Compound; Space group; Case; Method; Remark; Result
orthorhombic La₃Co₄Ni₁₁; Cmmm, no. 65; -; r2SCAN; -; compression modulus 139 GPa
LaSc2Ge3; P21/c; -; r2SCAN; -; formation energy -0.84 eV per atom
orthorhombic Nb₂SeO₆; Immm, no. 71; -; r2SCAN+rVV10; -; formation energy -2.10 eV per atom
orthorhombic LuFeBC; Pmc2₁, no. 26; -; r2SCAN; -; "shear modulus 99 GPa; elastic modulus (E) 244 GPa"
monoclinic Ho₂Mn₂Fe₂Ge₂CN; C2/m, no. 12; -; r2SCAN; 4f moments left out; "largest atomic magnetic moment 2.73 Bohr magnetons; μ_0M_s 0.00 T; Fermi-level spin polarization magnitude 0.00 %; energy by which FM order is favored over the best competing order -148 meV per magnetic atom"
monoclinic Ta₂Te₅; C2/m, no. 12; -; r2SCAN+rVV10; -; "crystal density 8.70 g/cm^3; energy relative to competing phases 52 meV per atom; E_coh 4.50 eV per atom; Fermi-level density of states 0.53 per eV per atom"
rhombohedral NiMoCl₆; R3̄, no. 148; -; r2SCAN+U+rVV10; -; "shear modulus 29 GPa; elastic modulus (E) 71 GPa"
cubic NaCuTe; F4̄3m, no. 216; (310)-oriented surface; r2SCAN+rVV10; -; specific surface energy 0.40 J/m^2
cubic La₂Pa₂O₇; Fd3̄m, no. 227; -; r2SCAN; -; "shear modulus 75 GPa; elastic modulus (E) 195 GPa"
tetragonal Nb₂MnB₂; P4/mbm, no. 127; -; r2SCAN; -; formation energy -0.64 eV per atom
monoclinic SrYO₂; P2/m, no. 10; -; r2SCAN; -; formation energy -3.02 eV per atom
orthorhombic Ag₅Au₃Si₂; Imma, no. 74; -; r2SCAN; -; formation energy -0.03 eV per atom